Computed values

crystal  symmetry  case  theory  result
Rb3Pm2DyO6  C2/m  -  r2SCAN shifted to the HSE06 gap  RI (λ = 589 nm, ⊥ ab plane) 1.82; refractive index n along [100] at λ = 589 nm 1.90; refractive index for 589 nm light polarised parallel to the b-axis 1.90
Sr2RuNbO6  I4/m  -  r²SCAN  net spin moment 0.1 μB/atom
K5IO6  C2/m  -  r²SCAN  average Bader volume per K atom 20.0 Å3; average Bader volume per I atom 8.9 Å3; average Bader volume per O atom 16.3 Å3
Ag3Bi3SnSe8  R-3m  -  r2SCAN+rVV10  silver 4d density of states at the Fermi energy per eV per silver atom 0.009; bismuth 6s density of states at the Fermi energy per eV per bismuth atom 0.004; bismuth 6p density of states at the Fermi energy per eV per bismuth atom 0.001; tin 5s density of states at the Fermi energy per eV per tin atom 0.023; tin 5p density of states at the Fermi energy per eV per tin atom 0.001; selenium 4p density of states at the Fermi energy per eV per selenium atom 0.019
AcTh2GeN5  I4/mcm  -  r2SCAN shifted to the HSE06 gap  long-wavelength index of refraction 2.68; ion-clamped dielectric constant 7.16; 589 nm refractive index 2.82; static electronic birefringence 0.033; birefringence value (Δn) at λ = 589 nm 0.046; reciprocal dispersive power 15
ZnInAlTe3Se  P1  -  HSE  theoretical direct band gap 2.09 eV; theoretical SOC-corrected band gap 1.82 eV; theoretical direct band gap with SOC 1.85 eV
Cs2SnBr2Cl2  I4/mmm  -  r2SCAN+rVV10  electron density-of-states effective mass 0.80 mₑ; effective density of states at the conduction band edge at 300 K 1.8e+19 cm⁻³; energy of the next conduction band above the lowest one 0.00 eV; m_h 0.23 mₑ; hole DOS mass m_dh 0.78 mₑ; effective density of states at the valence band edge at 300 K 1.7e+19 cm⁻³
TmHI2  R3m  -  r2SCAN+rVV10  hole effective mass m_h* in the (001) plane 1.3 mₑ; hole effective mass along [001] 0.72 mₑ
Li2HfBr6  P-31c  -  r2SCAN+rVV10 shifted to the HSE06 gap  long-wavelength index of refraction 1.96; ion-clamped dielectric constant 3.83; 589 nm refractive index 2.02; static electronic birefringence 0.017; birefringence value (Δn) at λ = 589 nm 0.017; reciprocal dispersive power 22
MnPt2Sn4  R-3m  119Sn Mössbauer resonance  r²SCAN  average isomer shift relative to CaSnO3 or SnO2 1.91 mm/s
SrZn4Ge3  P4/mmm  -  r²SCAN  volume per atom 19 Å^3/atom
C10H20Cl2N4Pd  P21/c  -  r2SCAN+rVV10  m_e*[010] 32 mₑ; c-axis electron effective mass 36 mₑ
Rb2TlBiO4  I-4  -  r2SCAN shifted to the HSE06 gap  n(E ⊥ c) at 589 nm 2.66; refractive index along the c axis at 589 nm 2.53
Ba2Zr7O16  R-3  -  r²SCAN  average partial charge on barium by Bader partitioning 1.57 e; average partial charge on zirconium by Bader partitioning 2.68 e; average partial charge on oxygen by Bader partitioning -1.37 e
BaSrMgSbAs  Cmc2_1  -  HSE  theoretical band gap E_g 1.6 eV
Sn5Sb  P6/mmm  -  r²SCAN  N(E_F) 0.44 per eV per atom